monoclinic iron nickel telluride (FeNi2Te4) [No. 12], +3% biaxial strain in the (001) plane, other dimensions held / BLYP / electronic density of states near the Fermi level (within about 0.2 eV): 0.925 states/eV per atom / near-EF spin polarization: -38.04 % / largest atomic spin magnetic moment: 2.234 Bohr magnetons
trigonal hafnium tantalum niobium carbide (HfTaNb2C2) [No. 156], on the lattice of TiTaNb2C2 / mBEEF / electronic density of states near the Fermi level (within about 0.2 eV): 0.561 states/eV per atom